formula & space group & case & measured & functional & remark & result \\
\hline
HgZnTe$_{2}$ & P$\bar{4}$m2 & - & - & HSE06 hybrid DFT & - & theoretical VBM–CBM gap 0.9 eV \\
RuO2 & P42/mnm & (100) surface & RuO2 (tetragonal, P42/mnm): work function 5.2 eV & r2SCAN meta-GGA & - & WF 6.0 eV \\
Ca$_{2}$La$_{2}$O$_{5}$ & P$\bar{1}$ & - & - & r2SCAN meta-GGA & - & ΔH$_{f}$ -3.4 eV/atom \\
Nb$_{4}$Fe$_{7}$Si & P$\bar{3}$m1 & - & - & r²SCAN+rVV10 & - & highest magnetic moment on any atom 2.52 μ_B; spontaneous magnetization 0.00 T; magnitude of the spin polarization at the Fermi level 0.00 %; energy gain of the FM state over the most stable alternative spin configuration -14 meV per magnetic atom \\
MnNi$_{6}$Be$_{3}$Si$_{2}$ & P4/nmm & - & - & r2SCAN meta-GGA & - & theoretical VBM–CBM gap 0.0 eV \\
1T-VS2 & P-3m1 & - & - & r²SCAN+D4 & the magnetic order is undecided & magnetization M 0.3 μB per atom \\
CoInIrS$_{4}$ & Imma & - & - & r²SCAN+rVV10 & - & volume 19 A^3/atom \\
Hf3Fe3Ga2Ge & P-62m & - & - & r2SCAN meta-GGA & - & magnetization M 0.0 μB per atom \\
Ti$_{4}$MnAl$_{3}$ & P4/mmm & (001) slab & - & GGA-PBEsol & - & surface energy per unit area 2.2 J/m^2 \\
MgScAlS$_{4}$ & Pnma & ISPIN = 1 & - & r²SCAN+rVV10 & - & volume 20 A^3/atom \\
Li$_{5}$NbP$_{3}$ & Imm2 & double counting: fixed, bands: r2scan, kelvin: 600 & - & r²SCAN+DMFT at 600 K with a fixed double counting & - & relative DMFT spectral weight of the magnetic ions at the poorer gap edge (taken as 0 for no gap or a gap set by a wide band) 0.00 % \\
CoNb2N3 & P63/mcm & - & - & r2SCAN meta-GGA & - & highest magnetic moment on any atom 2.15 μ_B; spontaneous magnetization 0.00 T; magnitude of the spin polarization at the Fermi level 0.00 %; energy gain of the FM state over the most stable alternative spin configuration -34 meV per magnetic atom \\
Sr$_{3}$GdAl$_{8}$O$_{16}$ & P2$_{1}$ & - & - & r2SCAN meta-GGA & - & magnetization M 0.0 μB per atom \\
LiMn$_{2}$Si$_{4}$B$_{24}$ & P1 & - & - & r2SCAN meta-GGA & - & magnetization M 0.0 μB per atom \\
CuTiO2(SeO3) & P-1 & - & - & r²SCAN+rVV10 & the magnetic order is undecided & magnetization M 0.0 μB per atom \\
WGa$_{9}$ & P4/mmm & - & - & r2SCAN meta-GGA & - & volume 20 A^3/atom \\
Rh$_{2}$BeAl & P4/mmm & (102) slab & - & r2SCAN meta-GGA & - & WF 4.8 eV \\
Bi$_{4}$IrO$_{9}$ & R$\bar{3}$c & - & - & r2SCAN meta-GGA & - & volume 14 A^3/atom \\
MnBr$_{2}$ & P$\bar{3}$ & - & MnBr2 (trigonal, P-3m1): ordered moment 5 μB (for Mn, 1.35 K) & r²SCAN+U+rVV10 & - & highest magnetic moment on any atom 4.55 μ_B; spontaneous magnetization 0.52 T; energy gain of the FM state over the most stable alternative spin configuration -13 meV per magnetic atom \\
SrFe$_{5}$OsO$_{11}$ & P6$_{3}$mc & - & - & r²SCAN+U & - & mass density 6.07 g/cm^3; energy relative to competing phases 19 meV atom⁻¹ \\
K$_{3}$Ti$_{3}$N$_{5}$ & Cmc2$_{1}$ & - & - & HSE06 hybrid DFT & - & magnetization M 0.0 μB per atom \\
GaAlO$_{3}$ & Pna2$_{1}$ & - & - & r2SCAN meta-GGA & - & ΔH$_{f}$ -2.7 eV/atom \\
Mn$_{5}$Si$_{3}$B & P6$_{3}$/mcm & - & - & r2SCAN meta-GGA & - & highest magnetic moment on any atom 2.64 μ_B; spontaneous magnetization 1.42 T; magnitude of the spin polarization at the Fermi level 10 %; energy gain of the FM state over the most stable alternative spin configuration 108 meV per magnetic atom \\
Sr$_{2}$CrOsO$_{6}$ & C2/m & - & - & r²SCAN+U & - & bulk modulus 150 GPa \\